Calculations on Ni-substituted polar orthorhombic Hf<sub>0.5</sub>Zr<sub>0.5</sub>O<sub>2</sub> with Ni on 9.38% of cation sites and 4.69% of the O sites vacant to compensate it (0 GPa, Zr<sub>15</sub>Hf<sub>14</sub>Ni<sub>3</sub>O<sub>61</sub> quasirandom supercell, single configuration, single domain, 1-axis on the long axis, 3-axis on the polarization vector as defined from cubic fluorite) with r2SCAN (remark: not checked against measurements) yield a piezoelectric tensor component e<sub>33</sub> of -0.83 C/m2, a piezoelectric tensor component e<sub>31</sub> of -0.52 C/m2, a piezoelectric tensor component e<sub>32</sub> of -0.82 C/m2, a piezoelectric tensor component e<sub>15</sub> of 0.02 C/m2 and a piezoelectric tensor component e<sub>24</sub> of 0.93 C/m2.
With r2SCAN+rVV10, we obtain for gallium-doped wurtzite Al<sub>0.75</sub>Sc<sub>0.25</sub>N (8.33% of cation sites) ((0001) film, -3% epitaxial strain, one Al<sub>32</sub>Sc<sub>12</sub>Ga<sub>4</sub>N<sub>48</sub> SQS supercell, single-domain state) (remark: not checked against measurements) a piezoelectric tensor component e<sub>33</sub> of 1.29 C/m2, a piezoelectric tensor component e<sub>31</sub> of -0.78 C/m2, a piezoelectric tensor component e<sub>15</sub> of -0.51 C/m2 and a clamped-film piezoelectric coefficient e<sub>31</sub>,f of -1.30 C/m2.
With LDA, we obtain for In-substituted polar orthorhombic HfO<sub>2</sub> with In on 12.5% of cation sites and 3.12% of the O sites vacant to compensate it (0 GPa, Hf<sub>28</sub>In<sub>4</sub>O<sub>62</sub> quasirandom supercell, single configuration, single domain, 1-axis on the long axis, 3-axis on the polarization vector as defined from cubic fluorite) (remark: not checked against measurements) a piezoelectric tensor component e<sub>33</sub> of -1.22 C/m2, a piezoelectric tensor component e<sub>31</sub> of -1.07 C/m2, a piezoelectric tensor component e<sub>32</sub> of -1.06 C/m2, a piezoelectric tensor component e<sub>15</sub> of -0.06 C/m2 and a piezoelectric tensor component e<sub>24</sub> of 0.63 C/m2.
With LDA, we obtain for wurtzite AlN alloyed with Li and Si at 2.08% and 4.17% of the cation sites, respectively (cell and ions relaxed to zero stress, one Al<sub>45</sub>Si<sub>2</sub>LiN<sub>48</sub> SQS cell, single ferroelectric domain) (remark: not checked against measurements) a piezoelectric tensor component e<sub>33</sub> of 1.67 C/m2, a piezoelectric tensor component e<sub>31</sub> of -0.66 C/m2, a piezoelectric tensor component e<sub>15</sub> of -0.36 C/m2 and a clamped-film piezoelectric coefficient e<sub>31</sub>,f of -1.17 C/m2.
With LDA, we obtain for boron-doped wurtzite AlN (4.17% of cation sites) ((0001) film, -1% epitaxial strain, one Al<sub>46</sub>B<sub>2</sub>N<sub>48</sub> SQS supercell, single-domain state) (remark: not checked against measurements) a piezoelectric tensor component e<sub>33</sub> of 1.43 C/m2, a piezoelectric tensor component e<sub>31</sub> of -0.70 C/m2, a piezoelectric tensor component e<sub>15</sub> of -0.41 C/m2 and a clamped-film piezoelectric coefficient e<sub>31</sub>,f of -1.11 C/m2.
With r2SCAN+rVV10, we obtain for wurtzite Al<sub>0.75</sub>Sc<sub>0.25</sub>N alloyed with Mg and Si at 8.33% and 8.33% of the cation sites, respectively (cell and ions relaxed to zero stress, one Al<sub>28</sub>Sc<sub>12</sub>Si<sub>4</sub>Mg<sub>4</sub>N<sub>48</sub> SQS cell, single ferroelectric domain) (remark: not checked against measurements) a piezoelectric tensor component e<sub>33</sub> of 2.27 C/m2, a piezoelectric tensor component e<sub>31</sub> of -0.71 C/m2, a piezoelectric tensor component e<sub>15</sub> of -0.28 C/m2 and a clamped-film piezoelectric coefficient e<sub>31</sub>,f of -1.90 C/m2.
Calculations on polar orthorhombic (Pca21) ZrO2 with Ta on 6.25% of the cation sites and N on 3.12% of the anion sites (stress-free, one quasi-random Zr30Ta2O62N2 cell, single domain, axis 1 the long one and 3 along the polarization as counted from fluorite) with HSE06 (remark: not checked against measurements) yield a piezoelectric tensor component e<sub>33</sub> of -1.43 C/m2, a piezoelectric tensor component e<sub>31</sub> of -2.36 C/m2, a piezoelectric tensor component e<sub>32</sub> of -1.94 C/m2, a piezoelectric tensor component e<sub>15</sub> of -0.41 C/m2 and a piezoelectric tensor component e<sub>24</sub> of 0.69 C/m2.
With r2SCAN+rVV10, we obtain for polar orthorhombic (Pca21) HfO2 with La on 6.25% of the cation sites and Nb on 6.25% of the cation sites (stress-free, one quasi-random Hf28La2Nb2O64 cell, single domain, axis 1 the long one and 3 along the polarization as counted from fluorite) (remark: not checked against measurements) a piezoelectric tensor component e<sub>33</sub> of -1.62 C/m2, a piezoelectric tensor component e<sub>31</sub> of -1.93 C/m2, a piezoelectric tensor component e<sub>32</sub> of -1.53 C/m2, a piezoelectric tensor component e<sub>15</sub> of -0.28 C/m2 and a piezoelectric tensor component e<sub>24</sub> of 0.69 C/m2.
With r2SCAN, we obtain for Hf-doped wurtzite Al<sub>0.75</sub>Sc<sub>0.25</sub>N with Hf on 6.25% of cation sites and charge-compensating vacancies on 2.08% of cation sites ((0001) film, +2% epitaxial strain, one Al<sub>32</sub>Sc<sub>12</sub>Hf<sub>3</sub>N<sub>48</sub> SQS supercell, single-domain state) (remark: not checked against measurements; functionals disagree widely) a piezoelectric tensor component e<sub>33</sub> of 3.20 C/m2.
Calculations on Gd,Ta-codoped polar orthorhombic ZrO<sub>2</sub> (Pca2₁) with 12.5% Gd and 12.5% Ta on the cation sites (0 GPa, Zr<sub>24</sub>Gd<sub>4</sub>Ta<sub>4</sub>O<sub>64</sub> quasirandom supercell, single configuration, single domain, 1-axis on the long axis, 3-axis on the polarization vector as defined from cubic fluorite) with HSE06 (remark: not checked against measurements) yield a piezoelectric tensor component e<sub>33</sub> of -2.28 C/m2, a piezoelectric tensor component e<sub>31</sub> of -3.45 C/m2, a piezoelectric tensor component e<sub>32</sub> of -2.38 C/m2, a piezoelectric tensor component e<sub>15</sub> of -0.51 C/m2 and a piezoelectric tensor component e<sub>24</sub> of 0.62 C/m2.
Calculations on wurtzite AlN doped with Sc (16.7% of all cation sites), with the dopants filling adjacent c-planes in sequence (unstrained single-domain Al<sub>40</sub>Sc<sub>8</sub>N<sub>48</sub> supercell) with PBEsol yield a piezoelectric tensor component e<sub>33</sub> of 1.64 C/m2, a piezoelectric tensor component e<sub>31</sub> of -0.59 C/m2, a piezoelectric tensor component e<sub>15</sub> of -0.37 C/m2 and a clamped-film piezoelectric coefficient e<sub>31</sub>,f of -1.26 C/m2.
Calculations on Ba-substituted polar orthorhombic ZrO<sub>2</sub> with Ba on 3.12% of cation sites and 1.56% of the O sites vacant to compensate it ((111)-oriented film, ε = +2% (biaxial), one Zr<sub>31</sub>BaO<sub>63</sub> special quasirandom structure, monodomain, x1 along the long cell axis, x3 along P referenced to fluorite) with PBEsol (remark: not checked against measurements) yield a piezoelectric tensor component e<sub>33</sub> of -1.43 C/m2, a piezoelectric tensor component e<sub>31</sub> of -2.26 C/m2, a piezoelectric tensor component e<sub>32</sub> of -2.08 C/m2, a piezoelectric tensor component e<sub>15</sub> of -0.46 C/m2 and a piezoelectric tensor component e<sub>24</sub> of 0.66 C/m2.